Simulation summary

Crystal, Space group, Case, Theory, Remark, E_form [eV]
La4SnPTe2, P2/m, "neutral Te-on-Sn antisite, 32-atom cell, from the pure elements", GGA-PBEsol, -, -1.88
In4Ga2AlP7, Cm, "neutral aluminum on the phosphorus site (site 3 of 7), 42-atom simulation cell, with respect to the elemental phases", GGA-PBEsol, doubtful, 2.81
SrIrZnO5, C2/c, "neutral oxygen vacancy (site 2 of 3), 32-atom simulation cell, with respect to the elemental phases", GGA-PBEsol, "doubtful: the cells may be in different spin or electronic states, so their differences needn't come from the stated change", 2.42
Pd12Ag3Cu, P4/mmm, "neutral palladium vacancy (site 3 of 5), 32-atom simulation cell, with respect to the elemental phases", r²SCAN, -, 1.18
Sc2CF2, -, "neutral carbon vacancy in a sheet, 35-atom simulation cell, with respect to the elemental phases", HSE, doubtful: it includes the strain energy of another functional's geometry, 2.76
CsRbNa2Se2, P4mm, "neutral Na-on-Rb antisite, 24-atom cell, from the pure elements", PET-OMat-S (machine-learned potential), -, 0.56
In4As3Sb, Pmm2, "neutral F interstitial, 32-atom cell, from the pure elements", HSE, doubtful: it includes the strain energy of another functional's geometry, -2.09
V4C3, Cmmm, "neutral interstitial hydrogen, supercell size: 28 atoms, chemical potential limit: C-rich", PET-OMat-S (machine-learned potential), -, -0.46
GaAl5P6, P31m, "neutral phosphorus vacancy (site 1 of 3), 36-atom simulation cell, with respect to the elemental phases", GGA-PBEsol, doubtful, 3.67
MgV2Pd9, P4/mmm, "neutral Mg vacancy, 48-atom cell, from the pure elements", r²SCAN, -, 3.18
La2CuZn4Ga3, P-4m2, "neutral interstitial hydrogen, 30-atom simulation cell, with respect to the elemental phases", PET-MAD-S 1.6 (machine-learned potential), -, -0.24
Pt5Al, P-62m, "neutral aluminum vacancy, supercell size: 36 atoms, chemical potential limit: Al-rich", r2SCAN+SOC, doubtful: it includes the strain energy of another functional's geometry, 3.72
VPt2S4Te2, P-1, "neutral tellurium on the vanadium site, 36-atom simulation cell, with respect to the elemental phases", r²SCAN, doubtful: it includes the strain energy of another functional's geometry, 2.83
Se, P2_12_12_1, "neutral interstitial lithium, 32-atom simulation cell, with respect to the elemental phases", HSE06+D3(BJ), doubtful: it includes the strain energy of another functional's geometry, -1.20
InAl5P6, C222, "neutral phosphorus vacancy (next to 4 Al), 24-atom simulation cell, with respect to the elemental phases", WC, doubtful: it includes the strain energy of another functional's geometry, 4.09
BaGaAlS4, P4/nbm, "neutral gallium on the aluminum site, 28-atom simulation cell, with respect to the elemental phases", r2SCAN+D3(BJ), -, 1.11
Pu2O3, P-3m1, "neutral H interstitial, 30-atom cell, O-rich", GGA-PBEsol, -, 0.04
Si6CGe5, P1, "neutral Si vacancy (site 2 of 3), 36-atom cell, from the pure elements", r²SCAN, -, 2.74
TaWMo2, P4/mmm, "neutral tungsten vacancy, 32-atom simulation cell, with respect to the elemental phases", r2SCAN+SOC, -, 4.54
WSSe, Pnnm, "neutral sulfur vacancy, 24-atom simulation cell, with respect to the elemental phases", r2SCAN+D3(BJ), -, 3.69
Sr2AgGeSi2, Fmmm, "neutral strontium vacancy (next to 2 Ag, 2 Ge and 8 Si), 24-atom simulation cell, with respect to the elemental phases", MACE-MPA-0 (machine-learned potential), -, 3.03
MgPt2Ni, P4/mmm, "neutral nickel on the magnesium site, 32-atom simulation cell, with respect to the elemental phases", GGA-PBEsol, -, 1.49
Ga3Al2As3Sb2, Imm2, "neutral arsenic interstitial, 30-atom simulation cell, with respect to the elemental phases", GGA-PBEsol, -, 2.40
Rb2As3, Fmmm, "neutral Rb vacancy (8-fold site), 30-atom cell, Rb-rich", AM05, doubtful: it includes the strain energy of another functional's geometry, 1.83